DFT results

| crystal | case | method | remark | energy of the reaction-path end point relative to the neutral dangling bond and NH3 at infinite separation [eV] |
|---|---|---|---|---|
| dangling bond of O3≡Ge• type near the Ge(001)/GeO2 interface | 3.7 Å into the amorphous GeO2 from interface 2, total charge 0, reaction: Ge• + NH3 → Ge-NH2 + H | HSE06 | one path at one site in one model; the bonds that change differ from those named; an end point may not be fully relaxed; the end is hardly a minimum; the products have a lower arrangement; not checked against measurements | 1.47 |
| •Si≡O_3 centre near the Si(001)/SiO2 interface (model 3) | 3.6 Å into the amorphous SiO2 from interface 2, total charge 0, reaction: Si• + NH3 → Si-NH2 + H | RPBE | one path at one site in one model; the bonds that change differ from those named; the products have a lower arrangement; not checked against measurements | 0.43 |
| Si dangling bond (three C back bonds) near the interface of SiO2 with the polar faces of 4H-SiC | 0.8 Å into the 4H-SiC from interface 1, the Si face, (0001), of 4H-SiC against SiO2, total charge 0, reaction: Si• + NH3 → Si-NH2 + H | HISS | one path at one site in one model; an end point may not be fully relaxed; not checked against measurements | 2.18 |
| a Si dangling bond (backed by one Ge, one O and one Si) near the interface of HfO2/SiO2 on Si0.75Ge0.25(001) strained to Si | 0.6 Å into the Si0.75Ge0.25 from interface 1, the upper (001) face of Si0.75Ge0.25 against SiO2, total charge 0, reaction: Si• + NH3 → Si-NH2 + H | r2SCAN+rVV10 | one path at one site in one model; the bonds that change differ from those named; the released atom ends up bonded, not free; the products have a lower arrangement; not checked against measurements | -0.19 |